Computed values

[PET-MAD-S 1.6 (machine-learned potential)] Sr3SnSe (Pm-3m): bulk elastic modulus = 37 GPa
[PET-OMAD-S (machine-learned potential)] ZnLiSeH (R-3m, #166): bulk elastic modulus = 35 GPa